First-principles data

Pb₂CdS₂Se in Cm (+2% biaxial strain in the (001) plane) was studied in r2SCAN, where its calculated band gap equals 1.11 eV.
yttrium fluoroselenide (YSeF) in Pnma was studied in HSE06, where its calculated band gap equals 3.41 eV.